Crystal & Space group & Case & Theory & Largest shift of a host atom [Å] \\
\hline
Al$_5$GaN$_5$P & Cm, monoclinic & neutral vacant Al site (site 2 of 5), 36-atom cell & r2SCAN meta-GGA & 0.543 \\